Compound  Symmetry  System  Method  Remark  Result
bulk InN (P63mc) in which sulfur occupies 6.25% of the nitrogen positions (impurity density 2.0×10²¹ cm⁻³)  -  neutral dopants in a periodic supercell, undoped r2SCAN lattice parameters, without SOC  HSE06 on r2SCAN geometries  not checked against measurements  root-mean-square matrix element for electron scattering by dopants, multiplied by the cell volume, at wavevector transfer 0.55 Å⁻¹ and 1.44 eV from the band edge 39 eV Å³
4H-SiC  P63mc  complex formed by a C-on-Si antisite defect and a vanadium atom occupying a Si lattice site, 4H polytype, charge 0, spin 1/2, on the quasi-cubic site of Si and the quasi-cubic site of Si, about C1 symmetry, nucleus: Si with 4 C at 1.87 to 1.89 Å, 3.15 Å from the atom with the most spin  HSE06  the isotropic part lacks core polarization  isotropic hyperfine interaction with the ²⁹Si nucleus -23.0 MHz; anisotropic ²⁹Si hyperfine constant b (A∥ = a + 2b) -1.84 MHz
parallel bilayer of WSi2N4 with its upper layer shifted 5/12 of the cell's long diagonal from AbBcBbA AbBcBbA stacking  -  under a vertical pressure of 1 GPa, sites lettered from the bottom, anions in capitals, AbBcBbA BcCaCcB is at 1/3  r2SCAN+rVV10  not checked against measurements  energy (enthalpy) relative to AbBcBbA BcCaCcB stacking 9.00 meV per unit cell; distance from the top atomic plane of the lower layer to the bottom atomic plane of the upper layer 2.950 Å; ΔV (top vacuum − bottom vacuum) 110.2 mV
an O vacancy with added 2 F near the interface of Si4O5N2 on Si(001)  -  0.3 Å into the amorphous Si4O5N2 from interface 1  TASK  one site in one model; one charge is only metastable; its depth differs with its charge; the same calculation in HSE06 missed its lab check  defect level (+2/+1) above EV of silicon -0.60 eV; defect level (+2/0) above EV of silicon -1.08 eV; defect level (+1/0) above EV of silicon -1.55 eV
amorphous In-Ga-Zn oxide (In:Ga:Zn = 1:3:6)  -  Zn atom (bonded to 4 O; 3.46 Å from the defect) at an O vacancy with one H 3.6 Å away (charge -1; as H on metal; the missing O was bonded to 4 Zn; the metals nearest to the vacant site are Zn at 1.6 Å, In at 1.6 Å, Zn at 1.9 Å, Zn at 3.3 Å and Zn at 3.5 Å)  LAK on r2SCAN geometries  such values missed their lab check; a learned potential made the glass; metals trap two of the electrons, and in HSE06 such forms are almost never as stable as charge +1  nuclear quadrupole coupling constant C_Q of ⁶⁷Zn 20.4 MHz
α-cristobalite SiO2(101) surface with 4.9 single silanol groups per nm²  -  band of the Hf-N stretch of NH bonded to Hf and N (mixed with the motion of the slab's own bonds; one mode per cell) at the reacting site after the step O-HfCl3* + Me2NNH2 → O-HfCl2(NHNMe2)* + HCl (earlier: HfCl4 binds at O-H and loses Cl as HCl), computational cell 1.6 nm² in area  r2SCAN+rVV10  the product may have lower forms; less sure, as it couples to atoms that were held  assigned motion's contribution to the vibrational band 49 %
a shorted capacitor of polar (Pca21) Hf0.5Zr0.5O2 (001) between Ta-ended TaN(111) electrodes  -  8 cation planes thick, ordered alloy, rock-salt TaN strained to fit the film, abrupt single-domain model, polarization counted from cubic fluorite, with 1/2 O added and 1/2 H added for each outermost cation at its top interface, polarized toward the top interface  RPBE on r2SCAN+rVV10 geometries  the same calculation in HSE06 missed its lab check; an electrode reconstructed  n-type SBH (polarization away from the interface) 0.86 eV; Schottky barrier for electrons ΦBn (P toward the contact) 1.18 eV; Φp (P pointing away from the interface) 3.29 eV; hole injection barrier at the electrode to which the polarization points 2.97 eV
amorphous indium gallium zinc oxide with an atomic ratio of In:Ga:Zn = 3:1:2  -  Zn atom (neighbours O at 1.97, 2.00, 2.04, 2.11 and 2.13 Å; nearest metal In at 3.10 Å; 2.47 Å from the defect) at interstitial H (charge +1; as a hydroxyl; nearest metals Zn at 2.3 Å, Zn at 2.5 Å, Zn at 2.8 Å, Ga at 3.1 Å and Zn at 3.1 Å)  HSE06 on r2SCAN geometries  such values missed their lab check; a learned potential made the glass  nuclear quadrupole coupling constant C_Q of ⁶⁷Zn 22.9 MHz; asymmetry parameter η of the electric field gradient tensor 0.49
oxygen vacancy (V_O) in the vicinity of the β-Ga2O3(-201)/amorphous Al2O3 interface  -  5.0 Å into the amorphous Al2O3 from interface 1, at a site bonded to 3 Al, Fermi level at the VBM of β-Ga2O3, against O2 molecules  HISS  one site in one model; not checked against measurements  defect formation energy E_f for q = +1 1.86 eV; defect formation energy E_f for q = 0 6.67 eV
gas-phase silyl group transfer between RuOF4 and SiHCl3 producing RuO(SiCl3)F3 and HF  -  -  r2SCAN-D4//ωB97X-D3(BJ)  not checked against measurements; a species has a lower, rearranged form  ΔH_rxn at 298 K -62.8 kJ mol⁻¹
TaN  Fm-3m  -  PBEsol + non-self-consistent spin-orbit coupling on rescaled r2SCAN geometries  not checked against measurements  bulk ballistic conductance per unit area along [1-10] at 300 K 1.58 ×10¹⁵ S/m²
ordered Hf0.5Zr0.5O2  Pc  Ga_Hf-N_O pair, polar orthorhombic phase, Hf and Zr in alternate (001) planes, charge +2, on the O site with 2 Hf at 2.12 to 2.24 Å and 2 Zr at 2.15 to 2.26 Å, atom: N with 2 O at 1.44 to 1.47 Å, 1 Ga at 1.96 Å and 2 Zr at 2.44 to 2.84 Å, part of the defect  r²SCAN  -  ground-state Bader charge of N -0.22 e
β-Ga2O3  -  In_Ga-Ga_i pair, charge +3, on the Ga site with 4 O at 1.84 to 1.87 Å and the Ga site with 6 O at 1.94 to 2.07 Å, atom: O with 3 Ga at 1.90 to 2.06 Å and 1 In at 2.22 Å, 2.2 Å from the defect  PBEsol ΔSCF on r2SCAN geometries  such values missed their lab check  O 1s XPS chemical shift vs. the equivalent site in the defect-free crystal 1.43 eV; O 1s binding energy minus its site-averaged value in the defect-free lattice 1.54 eV
reduced-density amorphous InGaZnO4 (ρ = 5.24 g cm⁻³)  -  O atom (bonded to 2 In and 1 Ga; 3.42 Å from the defect) at an O vacancy with one H 3.7 Å away (charge -1; as H on metal; the missing O was bonded to 1 In and 2 Zn; the metals nearest to the vacant site are In at 1.7 Å, Zn at 1.8 Å, Zn at 1.9 Å, Zn at 2.5 Å and Zn at 3.2 Å)  HSE06 on r2SCAN geometries  such values missed their lab check; a learned potential made the glass; metals trap two of the electrons, and in HSE06 such forms are almost never as stable as charge +1  NQCC C_Q for ¹⁷O 5.71 MHz
Al(N(CH3)2)(iPr-amd) adsorbed on Al/Cu-terminated θ-CuAl2(101)  -  iPr-amd: N,N'-diisopropylacetamidinate  r2SCAN+rVV10//rev-vdW-DF2  the same calculation in rev-vdW-DF2 missed its lab check  energy of formation from Al(s), CH4(g), NH3(g) and H2(g) 6.13 eV
alpha-Al2O3  -  N_O-Cu_i pair, charge -1, spin 1/2, about C1 symmetry, nucleus: Al with 5 O at 1.79 to 2.08 Å and 1 Cu at 2.12 Å, with the most spin  PBEsol on HSE06 geometries  this charge is never the stable one  ²⁷Al CQ -16.9 MHz; atomic spin population (Voronoi partitioning) 0.189 electrons
initially bare hexagonal La2O3(0001), after adsorbing 7.5 HBr per nm²  -  removal of one surface atom as H2O(g), 1.20 nm² cell  rev-vdW-DF2//r2SCAN+rVV10  not checked against measurements; a rebuilt layer, which a real surface needn't reach; an upper bound  minimum removal energy over the sites sampled, any ligands coming from the surface 1.77 eV
fluorinated monoclinic ZrO2(-111), with 18.0 F per nm²  -  ligand transfer F* + TiCl4 → Cl* + TiFCl3, which hands Cl to a top Zr atom (originally bonded to 5 F and 3 O; already with 2 Cl in place of as many F), 1.33 nm² cell  HSE06-D3(BJ)//r2SCAN+rVV10  r2SCAN+rVV10 missed its lab check on barriers; a lower path may exist; other bonds change too; the ligand ends on another atom; the products lie above the transition state; the saddle covers only part of the step; the starting surface has a lower form; the surface is metastable, as it has a lower form  highest overall barrier between any state and a later state, with the desorption step counted 1.47 eV
adsorbate-free (111) surface of CoSi2 with Si/Co/Si as its top three atomic layers  -  Cl atom (in Cl2OW; bonded to W, and to Si and Co of the surface) of reacted WOCl4 (split into Cl2OW (on Co and Si), Cl (on Si) and Cl (on Co and Si)), adsorbate coverage of 0.91 per nm²  r2SCAN+rVV10  other products may be lower  length of the Cl–W bond 2.62 Å; chlorine–silicon bond distance to the surface 2.39 Å; chlorine–cobalt bond distance to the surface 2.40 Å; perpendicular height above the outermost heavy atom of the adsorbate-free substrate 1.8 Å
Aurivillius-phase SrBi2Ta2O9  Cmc21  B on Sr's site  DD-RSH-CAM + a hydrogenic model with r2SCAN's band mass  this method missed its lab check  donor level (+/0) above Ev 4.43 eV; donor level (+/0) below Ec 0.00 eV
polar orthorhombic (Pca21) HfO2 with Si on 6.25% of the cation sites and Ti on 6.25% of the cation sites  -  zero stress, single Hf28Si2Ti2O64 SQS, homogeneous polarization switching via the tetragonal phase  HSE06 on r2SCAN+rVV10 geometries  the polar phase is strongly distorted; the tetragonal structure is distorted  calculated energy gap (at the transition state) 4.8 eV
Al(CH3)2Cl on Al/Sc-terminated Al3Sc(111) + 2.5 Me-amd/nm² precoverage  -  2.03 nm² cell, Me-amd: N,N'-dimethylacetamidinate  r2SCAN+rVV10//rev-vdW-DF2  the same calculation in rev-vdW-DF2 missed its lab check on clean surfaces  binding energy to the surface (negative if bound) -1.33 eV
bare (111)-oriented Ir  -  band of the in-plane vibration of H bonded to three Ir (the higher in wavenumber of 2 such; one mode per cell) at the reacting site before the step NMe2* + H* → HNMe2 (earlier: HNMe2 dissociates at a bond to H), computational cell 1.0 nm² in area  r2SCAN+rVV10  such values missed their lab check in r2SCAN+rVV10  band position (harmonic approximation) 770 1/cm; harmonic freq. (deuterated, H → D) 545 1/cm
a-Si:H with C_H = 10 at.% (simulation cell: H12Si108)  -  reaction Si-Si + H2S → Si-SH + H-Si of one molecule with one Si-Si bond, at one 2.45 Å bond picked for a low product, with the attacked Si bonded to 1 H and 3 Si, and the leaving Si to 4 Si at angles of 109°, 119° and 122° to the bond  r2SCAN+rVV10  this method missed its lab check on reaction energies; a learned potential made the glass; some cells of the glass have a lower form; includes a settling of the glass itself  ΔrG at 25 °C and gas partial pressures of 1 bar each -1.43 eV; ΔrG at 400 °C and gas partial pressures of 1 bar each -0.83 eV; ΔrG at 900 °C and gas partial pressures of 1 bar each -0.09 eV